First-principles data

1. ZrTi3Sb2As2 (P3m1): DFT-r2SCAN reflectivity at 450 nm 48 %, reflectivity at 550 nm 47 %, reflectivity at 633 nm 50 %, reflectivity at 650 nm 49 %